Calculated properties

At the r²SCAN level, YbIr (space group Pm-3m) (remark: doubtful) shows a formation energy of -0.55 eV/atom.

At the r2SCAN+SOC level, a neutral Se vacancy defect (VSe) (next to 3 Cd and 3 Sn) in CdSn3Se4 (space group R-3m) (32-atom cell, from the pure elements) (remark: doubtful: it includes the strain energy of another functional's geometry) shows a defect formation enthalpy ΔH_f of 2.41 eV.

According to HSE06, the (101) surface of Nb5Te4 (space group I4/m) (10.3 Å film) (remark: doubtful: it includes the strain energy of another functional's geometry) has a surface energy of 1.17 J/m^2.

At the r²SCAN level, Cs2Tl3I2Br3 (space group C2/m) shows a m_e* of 0.89 m_0.

At the SevenNet-l3i5 (machine-learned potential) level, MgBe3Cd2Se6 (space group P1) shows a formation energy of -0.78 eV/atom.

According to HSE06, ScZnGaAl (space group Pmmm) has a mean density of states in a window of roughly ±0.4 eV centred on E_F of 0.250 states/eV per atom.

According to MS2, a neutral Sn antisite on the Hf site (SnHf) in HfSnS2Te2 (space group Imma) (24-atom cell) has a mean density of states in a window of roughly ±0.4 eV centred on E_F of 0.283 states/eV per atom.

According to LDA, a 2D sheet of CaCdI4 (space group C2/m) (2 layers) has a valence band maximum below the vacuum level of 6.75 eV.

At the PET-OMat-S+D3(BJ) (machine-learned potential) level, a neutral O vacancy (site 2 of 3) in GeO2 (space group Ima2) (36-atom cell, Ge-rich) shows a defect formation enthalpy ΔH_f of 0.88 eV.

At the r2SCAN+D3(BJ) level, a neutral Te vacancy defect (Va_Te) (site 2 of 4) in HfZr2VTe8 (space group P2/m) (24-atom cell) shows a largest local spin magnetic moment μ_spin of 1.993 μ_B.

According to PET-MAD-S 1.6 (machine-learned potential), Cd3Zn2Te5 (space group I-4m2) has a formation energy of -0.58 eV/atom.

According to LDA, PbAt2 (space group Cmc2_1) has a volume of 41.5 Å³/atom.

According to r²SCAN, a neutral Nb antisite on the Zn site (NbZn) (site 2 of 3) in Hf4NbZn5 (space group P4/mmm) (40-atom cell) has a mean density of states in a window of roughly ±0.4 eV centred on E_F of 0.475 states/eV per atom.

According to HISS, RuFe2Al3 (space group P4/mmm) has a calculated energy gap of 0.00 eV.

According to HLE16, TeP2O6ClF (space group P3) has an average ε_∞ of 2.727, a polarization-averaged long-wavelength refractive index of 1.651 and a linear birefringence (e-ray index minus o-ray index) of -0.119.

According to PET-OMat-S (machine-learned potential), the (101) RuAl8 surface (space group I4/mmm) (14.2 Å film) has a surface energy of 1.02 J/m^2.

At the rev-vdW-DF2 level, SiSbSe3 (space group R-3) shows an elastic stiffness c44 of 9.97 GPa, a VRH Poisson's ratio of 0.278 and a m_h* (harmonic average over directions) of 0.328 m_0.

According to r2SCAN+rVV10, a neutral O vacancy defect (VO) (6-fold site) in Sr2CrTaO6 (space group I4/m) (30-atom cell) (remark: not the ground state) has a total spin magnetic moment of the cell of 9 μ_B and a largest local spin magnetic moment μ_spin of 2.777 μ_B.

According to PBEsol, a neutral H interstitial in Sc6RuBi2 (space group P-62m) (27-atom cell) has a mean density of states in a window of roughly ±0.4 eV centred on E_F of 0.914 states/eV per atom.

At the HSE06 level, the (100) BaPd2P4 surface (space group I4/mmm) (6.8 Å film) (remark: doubtful: it includes the strain energy of another functional's geometry) shows a surface energy of 0.48 J/m^2.

At the HISS level, neutral H at an interstitial site (H_i) in Cd4SSe3 (space group C2/m) (32-atom cell) shows a mean density of states in a window of roughly ±0.4 eV centred on E_F of 0.066 states/eV per atom.

According to PBEsol, Pb substituting for Ta (PbTa) in Ta2Co (space group I4/mcm) (25% Pb) has a mean density of states in a window of roughly ±0.4 eV centred on E_F of 0.863 states/eV per atom.

According to PBEsol, Al substituting for Hg (AlHg) (site 1 of 2) in CuHg2GaS4 (space group I-4) (1 in 8) has a substitutional energy of -1.01 eV.

At the PET-OMat-S (machine-learned potential) level, Hf4Ta4Ga3Si (space group P2) shows a volume of 18.1 Å³/atom.